DFT results

bare Pt(111), surface Pt atom (bonded to H and 9 Pt; 0.1 Å above the adsorbate-free surface's top heavy atom; one of 2 alike) beside reacted dicobalt hexacarbonyl tert-butylacetylene (split into C12H9Co2O6 (on Pt) and H (on Pt)), coverage 0.94 per nm² by PBEsol ΔSCF on r2SCAN+rVV10 geometries (remark: its lab check passed, but had no case like this; other products may be lower) => binding energy of the Pt 4f7/2 photoemission line (zero at the Fermi level, calibrated using one measured line) 70.88 eV, Pt 4f7/2 core-level shift with respect to the substrate line -0.19 eV